compound  symmetry  system  method  remark  defect formation energy at the valence band maximum (q = +1) [eV]  defect formation energy at the valence band maximum (q = 0) [eV]
monoclinic C8H4F3N  No. 14  point defect V_F, site 4e at 0.2 0.61 0.25, in equilibrium with the phases into which the crystal would decompose  r2SCAN+rVV10 with HSE06 band edges  further charges may be stable  0.29  1.63